Simulation summary

When a CsCNO(100) slab [#62] (11.7 Å thick film) is calculated with PBEsol, the electron affinity is 1.43 eV. We ran LDA on Al2TeSe [#187] and found that its mean electron effective mass is 0.43 electron masses. When the (11-20) surface of NaCuCl2 [P3m1] (6.1 Å film) is calculated with PBE, the ionization potential is 4.82 eV. We ran PBEsol on a Vac_{O}⁰ center (site 3 of 4) in Hf2YLaO7 [#74] (relative to the pure elements, supercell of 44 atoms) and found that its formation energy is 5.65 eV. When a Si_{Sb} center in GaMg6Sb [#25] (site fraction 1/4) is calculated with r2SCAN, the lattice constant a is 5.010 Å, the lattice constant b is 6.112 Å, the lattice constant c is 5.528 Å, the mean distance from the doped site to its 12 nearest neighbours is 3.052 Å and the change in volume per atom is -1.946 %. When a R8 Ge(11-20) slab (slab thickness 16.0 Å, H-passivated) is calculated with PBEsol, the distance between the film's outermost nuclei other than H is 14.70 Å and the shortest distance between two atoms other than H is 2.428 Å. We ran PBEsol on a neutral Sn vacancy in rutile SnO2 [P42/mnm] (24-atom cell) and found that its mean outward shift of the defect site's first shell of neighbours is 0.085 Å and its largest shift of a host atom is 0.097 Å. We ran PBE on a ZnMgSSe(11-20) slab [#156] (6.1 Å thick film) and found that its ionization potential is 6.02 eV. When an Al_{Ti}⁰ center in Al6TaTi [#65] (relative to the pure elements, supercell of 32 atoms) is calculated with LDA (remark: doubtful: it includes the strain energy of another functional's geometry), the formation energy is 2.53 eV. When a Ba_{Y} center (site 1 of 2) in NbTaY2O8 [#5] (site fraction 1/4) is calculated with PBEsol, the net spin moment of the cell is 0.997 μB and the largest spin moment on one atom is 0.144 μB. When a (100)-cut slab of NiCo4Fe2 (around 10 Å in thickness, indices relative to the ordered structure's axes, outermost Co exchanged for Ir) is calculated with PBEsol, the calculated band gap is 0.00 eV. When CdSiSeTe2 [#160] is calculated with LDA, the density of states within about 0.2 eV of the Fermi level is 0.370 states/eV per atom. We ran RPBE+D3 on P substituting for Se (site 1 of 2) in KNaLi2Se2 [P4mm] (under +1% of biaxial strain in the (001) plane, 25% P) and found that its net spin moment of the cell is 1 μB and its largest spin moment on one atom is 0.249 μB. When a 2D sheet of SnPbI4 [#10] (2-layer stack) is calculated with PBE+D3(BJ), the ionization potential is 5.89 eV. When a neutral N vacancy (next to 2 Mg and 3 Sn) in MgSnN2 [P-6m2] (32-atom cell, from the pure elements) is calculated with PET-OMAD-S (machine-learned potential), the formation energy is 0.77 eV. When a 2D sheet of MoWS2Se2 [#6] (3-layer stack) is calculated with HSE06@PBE (remark: doubtful: the step to a band edge, which was taken from another method's bands, may not hold here), the electron affinity is 5.29 eV. When an Al2GaP2As(010) slab [#44] (9.8 Å thick film) is calculated with PET-OMAD-S (machine-learned potential), the surface energy is 0.89 J/m². We ran LDA on a Vac_{Si}⁰ center (site 2 of 2) in Ge2Si [#156] (24-atom simulation cell) and found that its net spin moment of the cell is 0.000 μB and its largest spin moment on one atom is 0.000 μB. We ran LDA on Al4NiTi [#38] and found that its density of states within about 0.2 eV of the Fermi level is 0.543 states/eV per atom. When AlGa [#6] is calculated with PBEsol, the mean distance from Ga to its 12 nearest neighbours is 2.875 Å. We ran LAK on WMoO6 [Pm] and found that its calculated smallest direct gap is 2.765 eV. When a Mn_{Fe} center (next to 4 B, 3 Co and 8 Fe) in CoFe3B2 [#42] (biaxial ε_∥ = +1.6% on (010) ≡ {110}_tet, 16.7% Mn) is calculated with r2SCAN, the density of states within about 0.4 eV of the Fermi level is 0.564 states/eV per atom, the spin polarisation near the Fermi level is -31.24 %, the net spin moment of the cell is 15.82 μB and the largest spin moment on one atom is 2.402 μB. We ran LDA on a Vac_{Ti}⁰ center in TiWSe2Te2 [#156] (24-atom simulation cell) (remark: doubtful: the average over energy may be far from the value at the Fermi level itself, and can even change the other way) and found that its density of states within about 0.4 eV of the Fermi level is 0.329 states/eV per atom. We ran PET-OMat-S (machine-learned potential) on the (010) surface of CoNiB2 [Amm2] (5.8 Å film) and found that its surface energy is 2.73 J/m².